DFT results

compound	space group	method	direction-averaged hole mass [m_e]
HfSn2S4	Pnma	r2SCAN+rVV10, without spin-orbit coupling, averaged at 300 K, over all directions	0.96
monoclinic Tl2PtI6	P2_1/c, no. 14	r2SCAN+rVV10, without spin-orbit coupling, averaged at 300 K	1.39
trigonal BaCa2MgCd5AsP5	P3m1, no. 156	r2SCAN, averaged at 300 K, over all directions	0.58
Rb4TeO5	P-1	r2SCAN, averaged at 300 K, over all directions	7.14
cubic Sr3PbS4	Pm-3m, no. 221	r2SCAN+rVV10, averaged at 300 K	0.19
cubic CsKS	F-43m, no. 216	r2SCAN+rVV10, without spin-orbit coupling, averaged at 300 K	2.03
monoclinic Ca2OBr2	P2_1/c, no. 14	r2SCAN, averaged at 300 K, over all directions	6.62
Ag2ZnSiO4	I-4	r2SCAN, averaged at 300 K, over all directions	3.17
Zn2InOF5	Cmmm	r2SCAN+rVV10, averaged at 300 K	3.14
ScRhO3	R3c	r2SCAN+rVV10, without spin-orbit coupling, averaged at 300 K, over all directions	4.09
Mg2GeS4	Fd-3m	r2SCAN+rVV10, averaged at 300 K	0.98
triclinic K4TeO5	P-1, no. 2	r2SCAN, averaged at 300 K, over all directions	9.05
tetragonal Li4TeO5	I4/m, no. 87	r2SCAN, averaged at 300 K, over all directions	5.41
monoclinic Tl2NiGeO6	P2_1/c, no. 14	r2SCAN+U, averaged at 300 K	2.60
tetragonal CaIn2SnN4	I-42m, no. 121	r2SCAN, without spin-orbit coupling, averaged at 300 K	2.21
hexagonal ZnBe2Te3	P6_3mc, no. 186	r2SCAN, without spin-orbit coupling, averaged at 300 K	0.67